DFT results

formula; symmetry; functional; E_f [eV per atom]
As2 Ga5 P2 Sb1; R3m; PBEsol; -0.3
In2 La5 N2 Ti1; I4/mmm; PBEsol; -0.9